## reaction SiIN(C(CH3)(NCH3))(CH3)* → SiN(C(CH3)(NCH3))(CH3)* + I* on Sc/Si-terminated ScSi(010) (axes c < a < b)
optB88-vdW//rev-vdW-DF2 results
remark: the same calculation in rev-vdW-DF2 missed its lab check; the program warned about an electronic state; the barrier may be far too high, as the path may not begin at the reactant's lowest pose
energy barrier for the surface reaction from the adsorbed initial state: 1.15 eV

## substitutional Cl at the O site in low-density amorphous InGaZnO4 (ρ = 5.53 g/cm³), averaged over sites, Fermi level at EC, chemical potentials from ½Cl2 and ½O2
HSE06 (relaxed in HSE06) results
remark: a learned potential made the glass; not checked against measurements
E^f (q = +1): 1.62 eV

## clean α-Al2O3(0001) surface, C atom (bonded to 2 H, C and Al; C-C 1.54 Å, C-Al 1.99 Å) of intact adsorbed AlEt3, surface concentration Γ = 0.73 nm⁻²
PBEsol ΔSCF on r2SCAN+rVV10 geometries results
remark: its lab check passed, but had no case like this; at best metastable, as a reacted form is lower
binding energy Eb of the carbon 1s level with respect to the vacuum level of the surface without adsorbates (calibrated to one measured line): 288.76 eV

## amorphous mixed oxide of indium, gallium and zinc in the atomic proportions 5:1:6, O atom (bonded to 2 In and 1 Zn; to 1 In, 1 Ga and 1 Zn without the defect; 2.05 Å from the defect) at an O vacancy holding one H (charge -1; as H on metal; the missing O was bonded to 1 In, 1 Ga and 1 Zn; nearest metals In at 1.7 Å, In at 2.0 Å, In at 2.3 Å, Zn at 2.3 Å and Zn at 3.7 Å)
r2SCAN results
remark: not checked against measurements; a learned potential made the glass; the structure isn't a minimum in HSE06; metals trap two of the electrons, and in HSE06 such forms are almost never as stable as charge +1; without the cell's charged background, about 0.2 eV higher per unit of positive charge; with the core hole its sign may differ
initial-state ΔBE(O 1s) vs. the O mean in the defect-free film: 0.01 eV
ΔEB(O 1s, initial state) with respect to the same site in the defect-free cell: 0.28 eV

## amorphous InZnO_x (In/Zn = 1/5), Zn atom (bonded to 4 O; 3.65 Å from the defect) at an O vacancy (charge 0; the missing O was bonded to 1 In and 4 Zn; nearest metals Zn at 1.7 Å, Zn at 1.7 Å, In at 2.3 Å, Zn at 2.3 Å and Zn at 2.4 Å)
r2SCAN results
remark: not checked against measurements; a learned potential made the glass; it may ionize in a larger cell; with the core hole its sign may differ
initial-state ΔBE(Zn 1s) vs. the Zn mean in the defect-free film: -0.04 eV
ΔEB(Zn 1s, initial state) with respect to the same site in the defect-free cell: -0.09 eV

## dissociation of adsorbed CH2NH into adsorbed CH2N and H on Mo(110)
optB88-vdW//rev-vdW-DF2 results
remark: not checked against measurements
reaction energy at infinite separation of the adsorbed species: -0.64 eV

## Al (space group #225), decohesion at a (111) layer of antimony atoms substituting for aluminum, 3.63 Sb atoms/nm² (1 per 4 primitive surface cells), charge-neutral supercell, cleaved between atomic layers 2.30 Å apart
r2SCAN results
decohesion energy without relaxation at a separation of 0.25 Å beyond the equilibrium interplanar spacing: 0.097 J m⁻²
decohesion energy without relaxation at a separation of 0.45 Å beyond the equilibrium interplanar spacing: 0.270 J m⁻²
decohesion energy without relaxation at a separation of 0.65 Å beyond the equilibrium interplanar spacing: 0.451 J m⁻²
decohesion energy without relaxation at a separation of 0.9 Å beyond the equilibrium interplanar spacing: 0.648 J m⁻²
decohesion energy without relaxation at a separation of 1.4 Å beyond the equilibrium interplanar spacing: 0.938 J m⁻²
decohesion energy without relaxation at a separation of 2.2 Å beyond the equilibrium interplanar spacing: 1.192 J m⁻²

## an O vacancy near the interface of amorphous Al2O3 on amorphous SiO2, 0.6 Å into the amorphous Al2O3 from interface 1
TASK results
remark: one site in one model; a metastable level in HSE06; the same calculation in HSE06 missed its lab check
Et − Ev (+1/0), a-Al2O3: 1.49 eV